Crystal	Space group	Theory	Cell volume per atom [Å³ per atom]
ScAlN2	R-3m	PBEsol	10